Simulation summary

| Compound | Space group | System | Method | Result |
|---|---|---|---|---|
| Al2 Ga2 N3 P1 | P3m1 | ε_biax = +1.6% in the (0001) plane, all other strains zero | rev-vdW-DF2 | density of states N(E) averaged over approximately E_F ± 0.2 eV 0.048 states/eV per atom; E_strained − E_unstrained 6.916 meV atom⁻¹; average in-plane stress (σ_xx + σ_yy)/2 (tensile > 0) 5.176 GPa |
| Co2 Nb1 | Immm | - | optB88-vdW | density of states N(E) averaged over approximately E_F ± 0.2 eV 1.420 states/eV per atom; average Fermi velocity 2.318 10⁵ m/s; spin polarisation near the Fermi level -43.65 %; maximum atom-resolved spin moment 0.874 μ_B |
| Ga1 Si2 Y1 | P4/mmm | constrained to the YGaAl2 lattice | HSE | density of states N(E) averaged over approximately E_F ± 0.2 eV 0.371 states/eV per atom |
| 1T-ZrTe2 | - | uniaxially strained by +3% along [11-20] | HSE06+D3(BJ) | density of states N(E) averaged over approximately E_F ± 0.2 eV 0.192 states/eV per atom; average Fermi velocity 4.937 10⁵ m/s; E_strained − E_unstrained 5.761 meV atom⁻¹; applied uniaxial stress (σ > 0 for tension) 2.200 GPa |
| Cu1 Mg1 Ru1 Sn1 | F-43m | - | HSE | density of states N(E) averaged over approximately E_F ± 0.2 eV 0.400 states/eV per atom; average Fermi velocity 7.549 10⁵ m/s; Voigt–Reuss–Hill shear modulus 36.52 GPa; Hill Young's modulus E_H 100.3 GPa; elastic constant C11 143.9 GPa; elastic constant C12 125.6 GPa |
| Ge2 Pd1 Ta1 | P4/nmm | constrained to the TaCuGe2 lattice | GGA-PBEsol | density of states N(E) averaged over approximately E_F ± 0.2 eV 0.486 states/eV per atom |
| Pd1 Pt1 S1 Te3 | P3m1 | - | rev-vdW-DF2 | density of states N(E) averaged over approximately E_F ± 0.2 eV 0.504 states/eV per atom |
| Rh2Ni3 | Immm | -0.5% biaxial strain in the (100) plane | DFT-LDA | density of states N(E) averaged over approximately E_F ± 0.2 eV 2.080 states/eV per atom; maximum atom-resolved spin moment 0.000 μ_B |
| Al1 Cu4 Ti1 | F-43m | - | DFT-LDA | density of states N(E) averaged over approximately E_F ± 0.2 eV 0.931 states/eV per atom |
| Ga1 Li3 | Fm-3m | - | r²SCAN | density of states N(E) averaged over approximately E_F ± 0.2 eV 0.371 states/eV per atom; average Fermi velocity 8.690 10⁵ m/s; intraband plasma frequency ω_p (isotropic average) 6.916 eV; (ρλ)_avg over directions 9.298 10⁻¹⁶ Ω m² |
| Mo1 Nb1 Si4 | C2/m | 1.5 GPa | MS0 | density of states N(E) averaged over approximately E_F ± 0.2 eV 0.269 states/eV per atom |
| Au1 Pd3 W2 | Pmm2 | - | HSE03 | density of states N(E) averaged over approximately E_F ± 0.2 eV 0.439 states/eV per atom |